Calculated properties

compound & case & functional & remark & result \\
\hline
the aqueous cleavage of the Si-C bond of Si(CH3)3-CH3 (a cluster model of a low-k organosilicate) by HF2⁻ & 3 further explicit waters, etchant at 1 mol/L, direct path with no adduct & PBE0-D3(BJ)/SMD//B3LYP-D4 & this method missed its lab check & ΔG of the reactant complex vs. separated reactants (25 °C) 30.8 kJ mol⁻¹; Gibbs energy of the transition state relative to the separated reactants (Si-F forms, Si-C breaks and H transfer, 25 °C) 184.0 kJ/mol; Gibbs free energy of the product complex relative to the separated reactants at 25 °C -57.2 kJ mol⁻¹ \\
dissociative attachment (e + Pt(OAc) → OAc⁻ + Pt, gas phase) & - & PBE0-D3(BJ)//ωB97X-D3(BJ) & not checked against measurements; a ground state's spin is unsure & thermodynamic threshold energy at 0 K -0.18 eV \\
Mg/Ge co-substituted wurtzite GaN with cation-site fractions of 8.33% Mg and 8.33% Ge & σ = 0, single SQS configuration, Ga$_{40}$Mg$_{4}$Ge$_{4}$N$_{48}$ & r2SCAN+rVV10 & not checked against measurements & thickness-extensional coupling factor squared, k_t² 1.9 % \\
gas-phase dissociative electron attachment e⁻ + CNMe → CH2NC + H⁻ & parent molecule: methyl isocyanide & PBE0-D3(BJ)//ωB97X-D3(BJ) & not checked against measurements & thermodynamic threshold energy at 0 K 3.27 eV \\
reaction Ru(acac)3* + H* → Ru(acac)2* + Hacac* on Ru(0001) & Hacac: acetylacetone (enol), acac: acetylacetonate & harmonic transition-state theory on optB88-vdW//rev-vdW-DF2 & the same calculation in rev-vdW-DF2 missed its lab check on barriers; an adsorbed state has a lower form, perhaps behind a barrier; only an estimate, as no saddle converged & log10 k$_{fwd}$ (s⁻¹ per site, unit coverages) at 200 °C 3.3; log10 k$_{fwd}$ (s⁻¹ per site, unit coverages) at 300 °C 5.0; log10 k$_{fwd}$ (s⁻¹ per site, unit coverages) at 400 °C 6.2 \\
reaction H2* → 2 H* on Al-terminated θ-CuAl2(001) & - & rev-vdW-DF2 & this method missed its lab check & barrier height from the adsorbed reactant to the transition state 0.63 eV; transition-state energy relative to the gas-phase reactant 0.58 eV \\
P-substituted SnO$_{2}$ (P42/mnm, Sn-site dopant fraction x = 6.25%, N_P = 1.7×10²¹ cm⁻³) & regularly spaced neutral dopants, constrained to the pristine r2SCAN cell, no SO coupling & DFT-r2SCAN & not checked against measurements & Fermi energy measured from the bottom of the conduction band for rigid filling of the undoped host bands with as many electrons 1.580 eV; rigid-band density of states at the Fermi level of the undoped host at the same electron concentration 2.3e+21 per eV per cm³ \\
SiO$_{2}$/4H-SiC (polar faces) & added C atom (bonded to 1 C at 1.37 Å and 2 Si at 1.78 to 1.81 Å; 4.2 Å into the 4H-SiC from the interface at the Si face (0001) of 4H-SiC) at interstitial C (charge 0; spin moment 2 μB; 4.2 Å into the 4H-SiC from the interface at the Si face (0001) of 4H-SiC) in a stack & DFT-HSE06 & one small model of the interface & ground-state intrinsic atomic orbital (IAO) charge on the carbon atom -0.61 e \\
gallium zinc oxide (amorphous, 1 Ga per 2 Zn) & O atom (bonded to 1 Ga and 2 Zn at 1.83 to 2.02 Å), undefected host, quenched structure no. 1 & HSE06 on r2SCAN geometries & such values missed their lab check; a learned potential made the glass & ¹⁷O quadrupole coupling C_Q (eQV_zz/h) 5.06 MHz \\
monoclinic (P21/c) HfO2 with Gd on 12.5% of the cation sites and Ta on 12.5% of the cation sites & stress-free, one quasi-random Hf24Gd4Ta4O64 cell & DFT-PBEsol & not checked against measurements & energy relative to the polar orthorhombic Pca2_1 phase -37.0 meV per formula unit \\
HfO$_{2}$/SiO$_{2}$ on strained Si$_{0.75}$Ge$_{0.25}$(001) with the in-plane lattice constant of Si & O atom (bonded to 2 Si at 1.67 to 1.69 Å and 1 Hf at 2.49 Å; 0.6 Å into the amorphous SiO2 from the SiO2/HfO2 interface nearest the channel's lower face) in a stack & DFT-HSE06 & one small model of the interface; the alloy is an ordered stand-in & ground-state intrinsic atomic orbital (IAO) charge on the oxygen atom -0.91 e \\
non-crystalline SiO$_{2}$ with 4.1 surface OH groups per square nanometer & reaction [C4H10O3P]* + Mo(CO)6 → [C4H10O3P]Mo(CO)5* + CO at a full inhibitor layer of butylphosphonic acid (bound by BuPO3H2 + OH* → PC4H10O3* + H2O; 3.4 per nm²), surface cell area 1.45 nm², p = 10 Pa & transition-state theory on r2SCAN+rVV10 & not checked against measurements; an unconfirmed saddle; one patch of a glass that a learned potential made; the separated products may be too high; the slab has a lower form; with estimated vibrations & log₁₀ of the net reaction rate per surface site (s⁻¹) at 150 °C, side reactions ignored -8.1; log₁₀ of the net reaction rate per surface site (s⁻¹) at 250 °C, side reactions ignored -6.4; log₁₀ of the net reaction rate per surface site (s⁻¹) at 350 °C, side reactions ignored -5.3 \\